monoclinic zirconium(IV) oxide (No. 14), lanthanum-niobium pair (La_Zr–Nb_Zr), charge -1, spin 1/2, about C1 symmetry, nucleus: Nb with 7 O at 1.98 to 2.29 Å, part of the defect and with the most spin by DFT-HSE06 (remark: transition-metal guests' couplings missed their lab check; much of the isotropic part may be the PAW potential's error; the PAW potential put a test molecule's isotropic part far off; the orbital term is left out, and may be large) => smallest-magnitude ⁹³Nb A-tensor eigenvalue -89.5 MHz, intermediate-magnitude ⁹³Nb A-tensor eigenvalue -221 MHz, principal component of A(⁹³Nb) with the largest absolute value -448 MHz, core-polarisation (CP) term in the isotropic HFCC of niobium-93 -47.8 MHz
monoclinic hafnium(IV) oxide (No. 14), niobium-fluorine pair (Nb_Hf–F_i), charge +1, spin 1/2, about C1 symmetry, nucleus: Nb with 7 O at 1.90 to 2.28 Å, part of the defect, 3.88 Å from the atom with the most spin by DFT-HSE06 (remark: transition-metal guests' couplings missed their lab check) => smallest-magnitude ⁹³Nb A-tensor eigenvalue 0.27 MHz, intermediate-magnitude ⁹³Nb A-tensor eigenvalue 0.36 MHz, principal component of A(⁹³Nb) with the largest absolute value 1.29 MHz, core-polarisation (CP) term in the isotropic HFCC of niobium-93 0.01 MHz